Calculations on an isolated slab of 10 cation layers cleaved from bulk α-Al2O3 (corundum, R-3c) along the (11-20) plane (indexed with a = 4.8 Å, b = 4.8 Å, c = 13.0 Å, no adsorbates) with r²SCAN+rVV10 (remark: not checked against measurements) yield a surface stress along the cell's 5.12 Å edge (positive if tensile) of 0.41 N/m, a surface stress perpendicular to the cell's 5.12 Å edge (positive if tensile) of 3.22 N/m and a magnitude of the shear surface stress along the cell's 5.12 Å edge of 1.26 N/m. With r²SCAN+rVV10, we obtain for a free-standing (010) film of 6 cation layers cut from brookite (Pbca) TiO2 (indexed on a 9.2 × 5.4 × 5.1 Å cell, bare) (remark: not checked against measurements) a surface stress along the cell's 5.12 Å edge (positive if tensile) of 0.74 N/m, a surface stress perpendicular to the cell's 5.12 Å edge (positive if tensile) of -2.24 N/m and a magnitude of the shear surface stress along the cell's 5.12 Å edge of 0.00 N/m.